* Mn₃Fe₆Co₂Ni₄ (P-1, triclinic): r2SCAN (remark: doubtful) MnFe₂Co₂–MnFe₂Ni₂ mixing energy (R-3m endmembers as reference) 4.965 meV/atom